We ran TM on Sn2S3Se [P-1] and found that its calculated E_gap is 1.15 eV.

When Sc₅CuSe₆S₂ [R3m] (biaxial ε∥ = -0.5%, (0001) plane) is calculated with DFT-HSE06, the calculated E_gap is 1.97 eV.

When Pd7In [I4/mmm] (at 2.5 GPa) is calculated with DFT-r2SCAN, the calculated E_gap is 0.00 eV.

We ran DFT-HSE06 on VMo₂SiN₂ [P4mm] and found that its calculated E_gap is 0.00 eV.